First-principles data

MgPd2Zn (space group Immm) was studied in PBEsol, where its K_0 equals 134 GPa.
Within EAM (force field), intermetallic Ni₇Cu₂ (space group No. 189) is found to have a K_0 of 155 GPa.
Within r²SCAN, Zr₄Fe₂As₃ (zirconium iron arsenide) (space group No. 38) is found to have a K_0 of 137 GPa.
Within PBEsol, MnRe₅Cd₂Ge₄ (manganese rhenium cadmium germanide) (space group No. 65) (remark: not the ground state) is found to have a K_0 of 172 GPa.
Co2AlGa3 (space group Pn-3m) was studied in PET-OMat-S (machine-learned potential), where its K_0 equals 113 GPa.
Within PET-OMAD-S (machine-learned potential), intermetallic Pt₂AuCu₂Pd₃ (space group No. 12) is found to have a K_0 of 200 GPa.
VGaO₃ (vanadium gallium oxide) (space group No. 194) was studied in SevenNet-0 (machine-learned potential) (remark: doubtful: the cell is unstable against strain in DFT), where its K_0 equals 176 GPa.
V4Al5Ga (space group P-1) was studied in PET-MAD-S 1.6 (machine-learned potential), where its K_0 equals 132 GPa.
Within SevenNet-0 (machine-learned potential), Cu₄Ge₃SiY₃ (space group No. 44) is found to have a K_0 of 103 GPa.
Within PET-OMat-S (machine-learned potential), MnAu3 (space group I4/mmm) is found to have a K_0 of 122 GPa.
Mg₂S₂SeZn (space group No. 36) was studied in PBEsol, where its K_0 equals 60 GPa.
Within PET-MAD-S 1.6 (machine-learned potential), Ta₄GaC₃ (tantalum gallium carbide) (space group No. 194) is found to have a K_0 of 198 GPa.